Formula; Space group; System; Theory; Remark; Result
GaAs(110) with Ga–OH and As–H termination, one ligand per top-layer atom; -; etch step *Ga + *OH + HCl(g) + H2O(g) → *Ga-Cl + H2O(g) + H2O(g) (HCl turning OH into H2O, with H2O as the proton's relay), 1.35 nm² cell; ωB97M-V//r²SCAN+rVV10; "not checked against measurements; a better way to the gas may need less; the surface is metastable, as it has a lower form"; ΔE_des for both gaseous products 1.33 eV
Pca2_1 Hf0.5Zr0.5O2(111) ferroelectric capacitor with Ir(111) electrodes under short-circuit boundary conditions; -; 6 cation planes thick, ordered alloy, fcc Ir strained to fit the film, abrupt single-domain model, polarization counted from cubic fluorite, with 1/2 F added for each outermost cation at its top interface, at the bottom electrode; TASK on r²SCAN+rVV10 geometries; "the same calculation in r2SCAN+rVV10 missed its lab check; includes any change in the interface's bonding"; change in electron Schottky barrier height on polarization reversal (P away from minus toward the electrode) -0.10 eV
GaInO4Zn; P2/m; F-W pair (F_i–W_In), Ga and Zn ordered in rows, charge +1, spin 1/2, on the In site with 6 O at a mean 2.19 Å, about Cs symmetry, nucleus: In with 6 O at 2.14 to 2.24 Å, 3.31 Å from the atom with the most spin, mean of 2 alike; HSE06; "sensitive to the k-mesh; the isotropic part lacks core polarization"; "¹¹⁵In HFC tensor principal value closest to zero 508 MHz; intermediate-magnitude principal value of the ¹¹⁵In hyperfine tensor 510 MHz; largest-magnitude principal component of the indium-115 hyperfine interaction 527 MHz"
dissociation of adsorbed IrF6 into adsorbed IrF5 and F on F-precovered Ir(211) (11.0 F atoms per nm²); -; 1.09 nm² cell; optB88-vdW//rev-vdW-DF2; "the same calculation in rev-vdW-DF2 missed its lab check on clean surfaces' barriers; the barrier may be too high, as the path starts above the reactants' lowest state; the layer rearranges into a higher form than its reference, and a lower one may exist; a lower path, on which other bonds change too, may exist; it binds differently on the clean surface"; TS energy shift, covered minus clean surface, gas-referenced 3.34 eV
wurtzite GaN alloyed with Nd at 33.3% of the cation sites; -; stress-free, one quasi-random Ga32Nd16N48 cell, single domain; HSE06; not checked against measurements; "C11 206 GPa; C12 109 GPa; C13 107 GPa; C33 223 GPa; C44 50 GPa"
RuCl2(CO)3* → RuCl2(CO)2* + CO* on Al/Ru-terminated RuAl(110); -; -; rev-vdW-DF2; "the barrier may be too low, as DFT didn't follow the whole path; it probably has a faster way to split"; "length of the breaking Ru-C bond in the transition state 2.65 Å; absolute value of the transition-state imaginary frequency, frozen slab 147 cm^-1; Q_ads^TS (Bader, net) -2.15 e; ΔZPE‡ (forward) -0.01 eV"
lone Ge adatom on an octahedrally coordinated (1T) SnS2 monolayer; -; -; PBEsol; not checked against measurements; energy of adsorption from the free atom (negative for stable adsorption) -3.112 eV
cubic SrTiO3 (Pm-3m) with La on 3.7% of the Sr sites (6.2×10²⁰ cm⁻³); -; periodic array of neutral dopants, at the undoped r2SCAN lattice, no spin-orbit coupling; r2SCAN; "the same calculation in HSE06 missed its lab check; forms that distort the whole host were lower"; "optical effective mass m*_opt from rigidly filling the undoped host's conduction band with as many electrons 0.714 m_0; unscreened plasma frequency ħω_p (rigid-band model of the undoped host, same electron density) 1.10 eV"